Computed values

compound & space group & case & method & result \\
\hline
tetragonal PdGa5 & I4/mcm & Ni replacing Pd, 1 of 4 replaced & AM05 & substitution energy 0.5 eV \\
trigonal Be8SeO7 & P3m1 & - & PBEsol & K0 179 GPa \\